Crystal  System  Functional  Remark  Barrier to migrate 10 Å from its lowest site [eV]
interstitial Ir in amorphous Si₂N₂O  charge 0, mean over cells  PBEsol on r²SCAN geometries  not checked against measurements; a learned potential made the glass; the guest binds to a flaw of the glass in some cells  3.56